Simulation summary

Calculations on the elementary step RuHCl(CO)₃* + H* → RuCl(CO)₃* + H₂* on Al/Ru-terminated RuAl(110) with RPBE//rev-vdW-DF2 (remark: only an estimate, as no saddle converged) yield an activation energy relative to the separately adsorbed reactants of 1.05 eV.